Simulation summary

Calculations on Sc2PtGe [P21/m] with DFT (r2SCAN) yield a permittivity at 633 nm (ε1) of 1.5 and a permittivity at 633 nm (ε2) of 20.
With DFT (r2SCAN), we obtain for tetragonal intermetallic YPd6Cu [P4/mmm, #123] a permittivity at 633 nm (ε1) of -0.14 and a permittivity at 633 nm (ε2) of 17.
With DFT (r2SCAN), we obtain for orthorhombic intermetallic Sr2Cu2Ag [Immm, #71] a permittivity at 633 nm (ε1) of -8.6 and a permittivity at 633 nm (ε2) of 9.0.
Calculations on La2AuIn7 [P4mm] with DFT (r2SCAN) yield a permittivity at 633 nm (ε1) of -5.3 and a permittivity at 633 nm (ε2) of 27.
With DFT (r2SCAN), we obtain for orthorhombic intermetallic LaAgAl2 [Cmcm, #63] a permittivity at 633 nm (ε1) of -1.3 and a permittivity at 633 nm (ε2) of 16.
Calculations on orthorhombic intermetallic Y3NiAl [Pnma, #62] with DFT (r2SCAN) yield a permittivity at 633 nm (ε1) of -2.6 and a permittivity at 633 nm (ε2) of 16.
With DFT (r2SCAN), we obtain for Sc2Zr3Ni2 [C2/m] a permittivity at 633 nm (ε1) of -2.0 and a permittivity at 633 nm (ε2) of 23.
Calculations on CrB-type ScSi with DFT (r2SCAN) yield a permittivity at 633 nm (ε1) of 6.4 and a permittivity at 633 nm (ε2) of 13.